Calculated properties

According to LAK, t-HfO2 has a calculated electronic band gap of 5.5 eV. In the lab, HfO2 (phase not stated) shows a band gap of 6.0 eV (gate oxide).